Calculated properties

Within DFT (r2SCAN), an O atom (bonded to 2 Ga and 1 Zn; 2.50 Å from the defect) at interstitial H (charge -1; as a hydroxyl; nearest metals Zn at 2.5 Å, In at 2.8 Å, Ga at 2.9 Å, In at 2.9 Å and Ga at 3.5 Å) in a-InGaZnO$_{4}$ at a low density of 4.75 g/cm³ (remark: such values missed their lab check; a learned potential made the glass; it may ionize in a larger cell; metals trap two of the electrons, and in HSE06 such forms are almost never as stable as charge +1; includes a lasting rearrangement of the glass) is found to have a C_Q(¹⁷O) of 3.41 MHz and a quadrupolar asymmetry parameter η$_{Q}$ of 0.66.